| Crystal | Space group | Functional | Electron-phonon coupling constant λ (r2SCAN) |
|---|---|---|---|
| Cu6Zn2Ge | P-1 | linear response in r²SCAN | 0.32 |
| TmPt7Sb2 | I4/mmm | linear response in r²SCAN | 0.20 |
| ThRhGa | P-62m | linear response in r²SCAN | 0.46 |
| SrNb7O9 | P4/mmm | linear response in r²SCAN | 0.34 |
| Lu2NS | P63/mmc | linear response in r²SCAN | 0.55 |
| ZrNbRh6 | Fm-3m | linear response in r²SCAN | 0.31 |
| Mg4Pt2GaGe | P-6m2 | linear response in r²SCAN | 0.19 |
| tungsten hemiboride | I4/m | linear response in r²SCAN | 0.69 |
| LaPd3S4 | Pm-3n | linear response in r²SCAN | 0.44 |
| Zr2AlSi | Amm2 | linear response in r²SCAN | 0.26 |
| Zr2BeAs | P21/m | linear response in r²SCAN | 0.30 |
| antiperovskite La3InO | Pm-3m | linear response in r²SCAN | 0.33 |
| monoclinic Nb6C5 | C2/m | linear response in r²SCAN | 0.54 |
| MgZr4N5 | I4/m | linear response in r²SCAN | 0.51 |
| Ta3Sb | Pm-3n | linear response in r²SCAN | 0.37 |
| Ti2InN | P63/mmc | linear response in r²SCAN | 0.44 |
| NbVB4 | P6/mmm | linear response in r²SCAN | 0.50 |
| HfZr2Ge2 | P4/mbm | linear response in r²SCAN | 0.43 |